Calculated properties

Crystal & Symmetry & Case & Functional & Remark & Surface formation energy [J m-2] \\
\hline
cubic Cu$_{3}$In$_{5}$Sb$_{2}$S$_{6}$ & I$\bar{4}$3m & (1 1 0) face & r2SCAN & perhaps lowered by a distortion & 0.48 \\